monoclinic W₂O₂ClF₅ (space group No. 12)
functional: rVV10
remark: doubtful: the cell and its end members may not have kept one structure
formation energy referenced to the Cmcm phases of WOF₃ and WOCl₃: 51.21 meV/atom